DFT results

HSEsol+SOC gives LiAgCu in P3m1 (on the lattice of PdAgCu) a calculated band gap of 0.00 eV.
SCAN+rVV10 gives Ga3AlAs2Bi2 in Pmm2 a ΔHf of -0.12 eV/atom.